Simulation summary

## CaMnNiP₂(100) in No. 119, 7.5-Å-thick slab
rMS-RPBEl results
remark: doubtful: it includes the strain energy of another functional's geometry
surface energy γ: 1.2 J/m^2

## RbSbTe₂(11-20) in No. 160, 6.7-Å-thick slab
HSE06 results
remark: doubtful: it includes the strain energy of another functional's geometry
surface energy γ: 0.3 J/m^2